First-principles data

NpAl2 (Fd-3m)
functional: r²SCAN
net magnetization: 0.00 μB/atom
lab value: saturation moment per atom = 0.533 μB (0 K)